1. C-type Y2O3, Si on the Y site next to a missing O atom (Si_Y–v_O), charge +2, spin 1/2, on the Y site with 6 O at a mean 2.28 Å, about C1 symmetry, nucleus: O with 1 Si at 1.68 Å and 3 Y at 2.46 to 2.76 Å, 2.46 Å from the atom with the most spin: PBEsol on HSE06 geometries ¹⁷O isotropic hyperfine coupling constant -15.0 MHz, anisotropic ¹⁷O hyperfine coupling constant b (A∥ = a + 2b) -1.78 MHz, eQV_zz/h at the ¹⁷O nucleus -3.66 MHz, Voronoi spin population of the atom 0.042 electrons